First-principles data

* monoclinic YSc2InN4 in No. 10, +0.5% axial strain in the [001] direction: PET-MAD-S 1.6 (machine-learned potential) strain-induced change in total energy 0.324 meV per atom, uniaxial stress (+ tensile, − compressive) 1.580 GPa
* rhombohedral BaTiO3 in No. 160, uniaxial ε_[0001] = -1.5%, ε_⊥ = 0: rigid-ion Morse (force field) (remark: doubtful) strain-induced change in total energy 3.112 meV per atom, uniaxial stress (+ tensile, − compressive) -5.250 GPa
* monoclinic Y2GeSiO7 in No. 8, +1.5% axial strain in the [001] direction: GGA-PBE strain-induced change in total energy 1.051 meV per atom, uniaxial stress (+ tensile, − compressive) 1.685 GPa
* monoclinic Na3BN2 in No. 14, biaxially strained by +1.6% in the (100) plane: PET-OMat-S (machine-learned potential) strain-induced change in total energy 1.766 meV per atom, average of the two in-plane principal stresses (tension taken as positive) 1.192 GPa
* K2PtBr4 in P4/mmm, +2.4% biaxial strain in the (001) plane, other dimensions held: PET-OMat-S (machine-learned potential) strain-induced change in total energy 3.157 meV per atom, average of the two in-plane principal stresses (tension taken as positive) 0.543 GPa
* tetragonal BaPbNb2O6 in No. 99, biaxially strained by +2% in the (001) plane: CHGNet 0.3.0 (machine-learned potential) strain-induced change in total energy 7.242 meV per atom, average of the two in-plane principal stresses (tension taken as positive) 4.043 GPa
* monoclinic ScInAlN3 in No. 8, biaxially strained by -2.4% in the (001) plane: GGA-PBEsol strain-induced change in total energy 12.68 meV per atom, average of the two in-plane principal stresses (tension taken as positive) -6.527 GPa
* trigonal WMo7N8 in No. 156, biaxially strained by -1.5% in the (0001) plane: PET-OMAD-S (machine-learned potential) strain-induced change in total energy 7.721 meV per atom, average of the two in-plane principal stresses (tension taken as positive) -8.596 GPa
* SrC2N2S2 in C2/c, -2.4% uniaxial strain along [010], other dimensions held: PET-OMat-S (machine-learned potential) strain-induced change in total energy 1.926 meV per atom, uniaxial stress (+ tensile, − compressive) -1.218 GPa
* beta-Pt2Si, uniaxial ε_[1-100] = +3%, ε_⊥ = 0: MACE-MPA-0 (machine-learned potential) strain-induced change in total energy 7.211 meV per atom, uniaxial stress (+ tensile, − compressive) 6.853 GPa
* rhombohedral Ti8C5 in No. 166, biaxially strained by -0.75% in the (0001) plane: MACE-MPA-0 (machine-learned potential) strain-induced change in total energy 1.755 meV per atom, average of the two in-plane principal stresses (tension taken as positive) -3.057 GPa
* tetragonal NbP in No. 109, +1.5% axial strain in the [001] direction: GGA-PBEsol strain-induced change in total energy 1.476 meV per atom, uniaxial stress (+ tensile, − compressive) 2.257 GPa
* orthorhombic MgCdF4 in No. 65, biaxially strained by -1.5% in the (010) plane: GGA-PBE strain-induced change in total energy 5.242 meV per atom, average of the two in-plane principal stresses (tension taken as positive) -3.695 GPa
* calcite-type GaBO3 in R-3c, -1.2% biaxial strain in the (0001) plane: r²SCAN strain-induced change in total energy 4.461 meV per atom, average of the two in-plane principal stresses (tension taken as positive) -6.649 GPa
* trigonal Co3Ni4Cu3 in No. 156, biaxially strained by -1% in the (0001) plane: EAM (force field) strain-induced change in total energy 2.551 meV per atom, average of the two in-plane principal stresses (tension taken as positive) -3.711 GPa
* rhombohedral Y3ScO6 in No. 146, biaxially strained by +0.5% in the (10-10) plane: GGA-PBEsol strain-induced change in total energy 0.368 meV per atom, average of the two in-plane principal stresses (tension taken as positive) 1.106 GPa
* B20 CoSi in P213, -0.5% biaxial strain in the (001) plane: GFN1-xTB (tight binding) strain-induced change in total energy 0.616 meV per atom, average of the two in-plane principal stresses (tension taken as positive) -1.769 GPa
* Ga6AlP2As5 in Cm, +1% uniaxial strain along [100], other dimensions held: GGA-PBE strain-induced change in total energy 0.673 meV per atom, uniaxial stress (+ tensile, − compressive) 1.094 GPa
* monoclinic Pb2SiSe4 in No. 14, biaxially strained by -0.75% in the (001) plane: GFN1-xTB (tight binding) strain-induced change in total energy 0.344 meV per atom, average of the two in-plane principal stresses (tension taken as positive) -0.283 GPa
* In7NP3As3 in Imm2, -0.75% biaxial strain in the (001) plane: SevenNet-l3i5+D3(BJ) (machine-learned potential) strain-induced change in total energy 0.745 meV per atom, average of the two in-plane principal stresses (tension taken as positive) -0.642 GPa
* w-BN in No. 186, biaxially strained by -2% in the (10-10) plane: PET-OMAD-S (machine-learned potential) strain-induced change in total energy 14.95 meV per atom, average of the two in-plane principal stresses (tension taken as positive) -21.25 GPa
* rhombohedral SnSi7C8 in No. 160, biaxially strained by +1% in the (0001) plane, cell otherwise fixed: PET-OMat-S+D3(BJ) (machine-learned potential) strain-induced change in total energy 3.470 meV per atom, average of the two in-plane principal stresses (tension taken as positive) 5.019 GPa
* rhombohedral Sn4S5Se3 in No. 160, biaxially strained by +1.6% in the (0001) plane: MACE-MPA-0 (machine-learned potential) strain-induced change in total energy 3.191 meV per atom, average of the two in-plane principal stresses (tension taken as positive) 1.251 GPa
* 4H-Ge, biaxially strained by +1% in the (0001) plane: GFN1-xTB (tight binding) strain-induced change in total energy 2.096 meV per atom, average of the two in-plane principal stresses (tension taken as positive) 1.333 GPa
* tetragonal Al4P3As in No. 121, biaxially strained by -0.5% in the (001) plane: GFN1-xTB (tight binding) strain-induced change in total energy 0.329 meV per atom, average of the two in-plane principal stresses (tension taken as positive) -0.502 GPa
* orthorhombic HfZrO4 in No. 59, -0.5% axial strain in the [100] direction: GGA-PBE strain-induced change in total energy 0.215 meV per atom, uniaxial stress (+ tensile, − compressive) -1.067 GPa
* monoclinic GaAl2N3 in No. 8, biaxially strained by +3.6% in the (001) plane, cell otherwise fixed: CHGNet 0.3.0 (machine-learned potential) strain-induced change in total energy 33.26 meV per atom, average of the two in-plane principal stresses (tension taken as positive) 12.79 GPa
* ZnSnN2 in P-6m2, -1% uniaxial strain along [1-100]: PET-MAD-S 1.6 (machine-learned potential) strain-induced change in total energy 0.635 meV per atom, uniaxial stress (+ tensile, − compressive) -1.481 GPa
* tetragonal BaNi2PAs in No. 99, -1.6% axial strain in the [110] direction: MACE-MPA-0 (machine-learned potential) strain-induced change in total energy 1.331 meV per atom, uniaxial stress (+ tensile, − compressive) -1.386 GPa
* Li2HCl in R-3m, +3% uniaxial strain along [1-100]: MACE-MPA-0 (machine-learned potential) strain-induced change in total energy 0.590 meV per atom, uniaxial stress (+ tensile, − compressive) 0.346 GPa
* monoclinic Al2TaNbS8 in No. 5, biaxially strained by -1.5% in the (001) plane: MACE-MPA-0 (machine-learned potential) strain-induced change in total energy 1.244 meV per atom, average of the two in-plane principal stresses (tension taken as positive) -0.482 GPa
* rhombohedral Cd2SeTe in No. 160, biaxially strained by +2% in the (0001) plane: PET-OMAD-S (machine-learned potential) strain-induced change in total energy 5.725 meV per atom, average of the two in-plane principal stresses (tension taken as positive) 1.457 GPa